Simulation summary

Calculations on Br atom loss from gaseous NbOBr2 to form NbOBr with ωB97M-V//ωB97X-D3(BJ) (remark: not checked against measurements) yield a bond dissociation energy at 0 K of 4.05 eV.
With ωB97M-V//ωB97X-D3(BJ), we obtain for the gas-phase dissociation SnMe2F2 → SnMe2F + F (remark: not checked against measurements) a bond dissociation energy at 0 K of 5.19 eV.